{"formula": "YHf2Au7", "sg": "No. 129", "case": "(001) slab", "xc": "DFT (r2SCAN)", "work function [eV]": 4.09}